| Crystal | Space group | System | Method | Electronic density of states near the Fermi level (within about 0.4 eV) [states/eV per atom] |
|---|---|---|---|---|
| InAl5N5As | P3m1 | In-site Pb, 1 in every 4 substituted | DFT-HSE06 | 0.061 |